Compound, Symmetry, Theory, n(La 5d) per atom summed over filled states, Band center ε_5d − EF of occupied La states [eV], n(La 4f) per atom summed over filled states, Band center ε_4f − EF of occupied La states [eV], n(Y 4d) per atom summed over filled states, Band center ε_4d − EF of occupied Y states [eV]
Au2 La1 Y3, "Pmc2_1, orthorhombic", r2SCAN, 2.4, -1.53, 0.1, -1.55, 2.1, -1.63